Simulation summary

amorphous In-Ga-Zn oxide (In:Ga:Zn = 4:1:1), O atom (bonded to 2 In and 2 Zn; 3.11 Å from the defect) at an O vacancy (charge +2; the missing O was bonded to 1 In, 1 Ga and 2 Zn; nearest metals In at 2.3 Å, Zn at 2.4 Å, Zn at 2.5 Å, Ga at 3.1 Å and Zn at 3.2 Å) by DFT-r2SCAN (remark: not checked against measurements; a learned potential made the glass; includes a lasting rearrangement of the glass; without the cell's charged background, about 0.2 eV higher per unit of positive charge; with the core hole its sign may differ) -> initial-state O 1s binding-energy shift (relative to its element's mean in the defect-free film) 0.47 eV, initial-state O 1s binding-energy shift (relative to the same atom without the defect) 0.14 eV
a-In-Ga-O (cation ratio In:Ga = 1:2), O atom (bonded to 2 In and 2 Ga; 3.16 Å from the defect) at interstitial H (charge -1; as H on metal; nearest metals In at 1.8 Å, Ga at 2.1 Å, Ga at 3.1 Å, Ga at 3.4 Å and Ga at 3.7 Å) by DFT-r2SCAN (remark: not checked against measurements; a learned potential made the glass; usually not the lowest form at this charge; without the cell's charged background, about 0.2 eV higher per unit of positive charge; with the core hole its sign may differ) -> initial-state O 1s binding-energy shift (relative to its element's mean in the defect-free film) -0.57 eV, initial-state O 1s binding-energy shift (relative to the same atom without the defect) -0.21 eV
a-Ga-Zn-O (cation ratio Ga:Zn = 1:2), O atom (bonded to 1 Ga and 2 Zn; 3.11 Å from the defect) at an O vacancy holding one H (charge -1; as H on metal; the missing O was bonded to 2 Ga and 2 Zn; nearest metals Ga at 1.8 Å, Zn at 2.6 Å, Zn at 2.8 Å, Zn at 3.3 Å and Zn at 3.4 Å) by DFT-r2SCAN (remark: not checked against measurements; a learned potential made the glass; metals trap two of the electrons, and in HSE06 such forms are almost never as stable as charge +1; includes a lasting rearrangement of the glass; without the cell's charged background, about 0.2 eV higher per unit of positive charge; with the core hole its sign may differ) -> initial-state O 1s binding-energy shift (relative to its element's mean in the defect-free film) -0.54 eV, initial-state O 1s binding-energy shift (relative to the same atom without the defect) -0.05 eV
In-Ga-Zn oxide (amorphous, 5:1:3 metal atomic ratio), O atom (bonded to 2 In and 1 Ga; 3.02 Å from the defect) at an O vacancy (charge 0; the missing O was bonded to 3 In and 1 Ga; nearest metals In at 2.0 Å, In at 2.1 Å, In at 2.3 Å, Ga at 2.6 Å and In at 3.5 Å) by DFT-r2SCAN (remark: not checked against measurements; a learned potential made the glass; it may ionize in a larger cell; with the core hole its sign may differ) -> initial-state O 1s binding-energy shift (relative to its element's mean in the defect-free film) -0.50 eV, initial-state O 1s binding-energy shift (relative to the same atom without the defect) -0.21 eV
In-Ga-Zn oxide (amorphous, 3:1:2 metal atomic ratio), O atom (bonded to 2 In and 1 Ga; 2.97 Å from the defect) at an O vacancy holding one H (charge +1; as H on metal; the missing O was bonded to 2 In and 1 Ga; nearest metals In at 2.0 Å, In at 2.4 Å, Ga at 2.4 Å, Ga at 3.2 Å and Zn at 3.5 Å) by DFT-r2SCAN (remark: not checked against measurements; a learned potential made the glass; without the cell's charged background, about 0.2 eV higher per unit of positive charge; with the core hole its sign may differ) -> initial-state O 1s binding-energy shift (relative to its element's mean in the defect-free film) 0.07 eV, initial-state O 1s binding-energy shift (relative to the same atom without the defect) -0.01 eV
non-crystalline Ga₂O₃, O atom (neighbours Ga at 1.83 Å (which has 4 O), Ga at 1.91 Å (5 O), Ga at 1.94 Å (5 O)), quenched structure 3, no defects by DFT-r2SCAN (remark: not checked against measurements; a learned potential made the glass) -> initial-state O 1s binding-energy shift (relative to its element's mean in the defect-free film) -0.19 eV
non-crystalline InGaZnO₄, O atom (bonded to 1 In, 1 Ga and 1 Zn; 3.84 Å from the defect) at interstitial H (charge +1; as a hydroxyl; nearest metals Zn at 2.3 Å, Zn at 2.3 Å, Zn at 2.6 Å, Zn at 2.6 Å and In at 2.8 Å) by DFT-r2SCAN (remark: not checked against measurements; a learned potential made the glass; without the cell's charged background, about 0.2 eV higher per unit of positive charge; with the core hole its sign may differ) -> initial-state O 1s binding-energy shift (relative to its element's mean in the defect-free film) -0.47 eV, initial-state O 1s binding-energy shift (relative to the same atom without the defect) 0.02 eV
In-Ga-Zn oxide (amorphous, 2:3:1 metal atomic ratio), O atom (bonded to 2 Ga and 1 Zn; 3.41 Å from the defect) at an O vacancy (charge +2; the missing O was bonded to 1 In, 2 Ga and 1 Zn; nearest metals Ga at 1.9 Å, Ga at 2.2 Å, Zn at 2.3 Å, In at 2.7 Å and Ga at 3.0 Å) by DFT-r2SCAN (remark: not checked against measurements; a learned potential made the glass; without the cell's charged background, about 0.2 eV higher per unit of positive charge; with the core hole its sign may differ) -> initial-state O 1s binding-energy shift (relative to its element's mean in the defect-free film) 0.19 eV, initial-state O 1s binding-energy shift (relative to the same atom without the defect) 0.60 eV
In-Ga-Zn oxide (amorphous, 2:1:1 metal atomic ratio), O atom (neighbours Zn at 1.96 Å (which has 4 O), Zn at 1.98 Å (4 O), In at 2.25 Å (5 O), In at 2.29 Å (6 O); 2.46 Å from the defect) at interstitial H (charge -1; as H on metal; nearest metals Zn at 1.6 Å, In at 2.1 Å, Ga at 2.7 Å, Zn at 2.8 Å and In at 3.2 Å) by DFT-r2SCAN (remark: not checked against measurements; a learned potential made the glass; usually not the lowest form at this charge; without the cell's charged background, about 0.2 eV higher per unit of positive charge; with the core hole its sign may differ) -> initial-state O 1s binding-energy shift (relative to its element's mean in the defect-free film) -0.18 eV, initial-state O 1s binding-energy shift (relative to the same atom without the defect) -0.35 eV
amorphous In-Ga-Zn oxide (In:Ga:Zn = 1:1:4), O atom (bonded to 4 Zn; 3.65 Å from the defect) at an O vacancy holding one H (charge +1; as H on metal; the missing O was bonded to 2 Ga and 1 Zn; nearest metals Zn at 1.9 Å, Ga at 1.9 Å, Ga at 1.9 Å, Ga at 3.2 Å and Ga at 3.4 Å) by DFT-r2SCAN (remark: not checked against measurements; a learned potential made the glass; without the cell's charged background, about 0.2 eV higher per unit of positive charge; with the core hole its sign may differ) -> initial-state O 1s binding-energy shift (relative to its element's mean in the defect-free film) 0.14 eV, initial-state O 1s binding-energy shift (relative to the same atom without the defect) 0.01 eV
amorphous In-Ga oxide (In:Ga = 3:1), O atom (bonded to 3 In and 1 Ga; 3.18 Å from the defect) at an O vacancy (charge 0; the missing O was bonded to 3 In and 1 Ga; nearest metals Ga at 1.6 Å, In at 1.9 Å, In at 2.4 Å, In at 2.5 Å and In at 3.7 Å) by DFT-r2SCAN (remark: not checked against measurements; a learned potential made the glass; with the core hole its sign may differ) -> initial-state O 1s binding-energy shift (relative to its element's mean in the defect-free film) -0.17 eV, initial-state O 1s binding-energy shift (relative to the same atom without the defect) 0.07 eV
amorphous In-Ga-Zn oxide (In:Ga:Zn = 1:1:2), O atom (of a hydroxyl; neighbours Ga at 1.93 Å (which has 4 O), Zn at 2.06 Å (4 O), Zn at 2.23 Å (5 O); H at 0.995 Å; 0.99 Å from the defect) at an O vacancy holding two H (charge +2; as one H on metal and a hydroxyl; the missing O was bonded to 1 In, 1 Ga and 2 Zn; nearest metals In at 2.0 Å, Zn at 2.2 Å, Zn at 2.4 Å, Ga at 2.6 Å and Zn at 3.5 Å) by DFT-r2SCAN (remark: not checked against measurements; a learned potential made the glass; includes a lasting rearrangement of the glass; without the cell's charged background, about 0.2 eV higher per unit of positive charge; with the core hole its sign may differ) -> initial-state O 1s binding-energy shift (relative to its element's mean in the defect-free film) 1.27 eV, initial-state O 1s binding-energy shift (relative to the same atom without the defect) 1.69 eV